Calculated properties

(001) CaY₂S₄ surface (P2/m, monoclinic) / r2SCAN+rVV10 / surface formation energy 0.70 J/m2
(100) Na₈TiO₆ surface (I4̄, tetragonal) / DFT (r2SCAN) (remark: perhaps lowered by a distortion) / surface formation energy 0.50 J/m2
S (R-3), (14-50) surface / r2SCAN+rVV10 / surface formation energy 0.19 J/m2
NaFeCr4S8 (F-43m), (210) surface / DFT (r2SCAN) / surface formation energy 0.63 J/m2
SbO2 (Pna21), (001) surface / DFT (r2SCAN) / surface formation energy 0.53 J/m2
(101) Sc₃PtC₄ surface (Immm, orthorhombic) / DFT (r2SCAN) / surface formation energy 1.96 J/m2
(010) Ba₂Sr₂MnFeTaWO₁₂ surface (Cc, monoclinic) / DFT (r2SCAN) / surface formation energy 1.41 J/m2
(101̄) CsZn₄Fe₅S₁₂ surface (P1, triclinic) / DFT (r2SCAN) (remark: may be polar) / surface formation energy 0.48 J/m2
(110) zincblende manganese telluride surface / r2SCAN+rVV10 / surface formation energy 0.51 J/m2
W4Tc (I4/m), (210) surface / DFT (r2SCAN) / surface formation energy 3.47 J/m2
(112) aluminum arsenate surface (I4̄, tetragonal) / r2SCAN+rVV10 / surface formation energy 1.33 J/m2
(101̄0) Ba₂NiIrO₆ surface (R3̄m, rhombohedral) / DFT (r2SCAN) (remark: may be polar) / surface formation energy 0.90 J/m2
(0001) ordered TiTa₀.₅Nb₃.₅Te₈ surface (P6̄m2, hexagonal) / r2SCAN+rVV10 / surface formation energy 0.65 J/m2
(101̄7) ordered In₀.₅Ga₀.₅Se surface (R3m, rhombohedral) / r2SCAN+rVV10 (remark: may be polar) / surface formation energy 0.55 J/m2
(001) AgIn(SeO₄)₂ surface (C2/m, monoclinic) / DFT (r2SCAN) / surface formation energy 0.35 J/m2
(100) ScZrFe₄ surface (F4̄3m, cubic) / DFT (r2SCAN) / surface formation energy 2.34 J/m2
(311) Rb₂HgSn surface (Cmcm, orthorhombic) / DFT (r2SCAN) (remark: perhaps lowered by a distortion) / surface formation energy 0.33 J/m2
(021) CaNbO₃ surface (Pnma, orthorhombic) / DFT (r2SCAN) / surface formation energy 1.41 J/m2
Ge3N4 (P31c), (10-10) surface / DFT (r2SCAN) (remark: may be polar) / surface formation energy 2.08 J/m2
(112̄6) Fe₈Al surface (R3̄, rhombohedral) / DFT (r2SCAN) / surface formation energy 2.58 J/m2
(010) Ga₂TeSe₂ surface (Cc, monoclinic) / r2SCAN+rVV10 / surface formation energy 0.47 J/m2
PaMn2GaGe (I4mm), (001) surface / DFT (r2SCAN) / surface formation energy 1.94 J/m2
(112̄0) alpha-beryllium oxide surface / DFT (r2SCAN) / surface formation energy 1.62 J/m2
(310) Tl₂HgSnTe₄ surface (I4̄2m, tetragonal) / r2SCAN+rVV10 / surface formation energy 0.38 J/m2
(112) Be₁₃Si₃B₆C₂ surface (P1, triclinic) / DFT (r2SCAN) (remark: may be polar) / surface formation energy 1.53 J/m2
(111) Zn₁₁P₆S₂ surface (I4̄3m, cubic) / r2SCAN+rVV10 (remark: may be polar) / surface formation energy 0.81 J/m2
(310) lithium thiogallate surface (I4̄2d, tetragonal) / DFT (r2SCAN) / surface formation energy 0.45 J/m2
(112̄0) MgBe₂(CN₂)₃ surface (P3̄c1, trigonal) / DFT (r2SCAN) / surface formation energy 0.77 J/m2
(102) Fe₅B₃ surface (I4/mcm, tetragonal) / DFT (r2SCAN) / surface formation energy 2.56 J/m2
(110) iron phosphate surface (C222₁, orthorhombic) / r2SCAN+U / surface formation energy 0.61 J/m2
(211) pyrochlore Cd₂Ru₂O₇ surface / DFT (r2SCAN) / surface formation energy 1.42 J/m2
Fe2O(O2)2 (I422), (110) surface / r2SCAN+U / surface formation energy 0.54 J/m2